With r²SCAN+rVV10, we obtain for the band of the bend of OH bonded to Si (3 modes per cell) at the reacting site before the step O-H* + SiMe3(NMe2) → O-SiMe3* + HNMe2 on α-quartz SiO₂(0001) slab with geminal silanols at 9.7 per nm² (1.4 nm² cell) (remark: such values missed their lab check in r2SCAN+rVV10) a harmonic wavenumber (intensity-weighted mean) of 1039 cm-1 and a harmonic wavenumber with D in place of H of 785 cm-1.
Calculations on a Mg dopant on a Si site next to a Ti dopant on a Si site in 4H-carborundum (4H polytype, charge -2, C1 symmetry, local vibrational mode: the highest of 5, mostly of atoms other than the defect's Mg) with RPBE at r²SCAN's lattice (remark: may lie within the host's longitudinal optical band) yield a harmonic wavenumber of 958 cm-1.